{"compound": "MgAl2GeN4", "space_group": "I-42m", "system": "+1.5% biaxial strain in the (100) plane", "method": "DFT-r2SCAN", "energy relative to the unstrained cell [meV/atom]": 3.883, "mean in-plane stress, positive in tension [GPa]": 3.828}
{"compound": "AgGaO2", "space_group": "I-42d", "system": "-2.4% uniaxial strain along [110]", "method": "SevenNet-0 (machine-learned potential)", "energy relative to the unstrained cell [meV/atom]": 1.828, "uniaxial stress, positive in tension [GPa]": -1.720}
{"compound": "RhGaS", "space_group": "Pmn2_1", "system": "+2% uniaxial strain along [010]", "method": "AM05", "energy relative to the unstrained cell [meV/atom]": 3.462, "uniaxial stress, positive in tension [GPa]": 3.439}
{"compound": "8H-SiC", "space_group": "P63mc", "system": "+1.5% uniaxial strain along [0001]", "method": "GFN1-xTB (tight binding)", "energy relative to the unstrained cell [meV/atom]": 3.265, "uniaxial stress, positive in tension [GPa]": 6.150}
{"compound": "MgZn2N2", "space_group": "P-3m1", "system": "+1% biaxial strain in the (0001) plane", "method": "DFT-r2SCAN", "energy relative to the unstrained cell [meV/atom]": 1.934, "mean in-plane stress, positive in tension [GPa]": 2.945}
{"compound": "Pb2SeTe", "space_group": "R-3m", "system": "-3% biaxial strain in the (0001) plane", "method": "DFT-PBEsol", "energy relative to the unstrained cell [meV/atom]": 12.26, "mean in-plane stress, positive in tension [GPa]": -2.175}
{"compound": "HfZrO4", "space_group": "P-4m2", "system": "+4.5% shear strain between [001] and [110]", "method": "vdW-DF-cx", "energy relative to the unstrained cell [meV/atom]": 2.522, "shear stress [GPa]": 1.660}
{"compound": "Rb3BAs2", "space_group": "C2/c", "system": "+3.6% shear strain between [001] and [010]", "method": "DFT-PBEsol", "energy relative to the unstrained cell [meV/atom]": 0.981, "shear stress [GPa]": 0.260}